Calculated properties

Ti₈In₂C₃N₃ [P3̄m1, #164], Al_In center, 25% Al
functional: LDA
DOS near EF (about ±0.4 eV): 0.347 states/eV per atom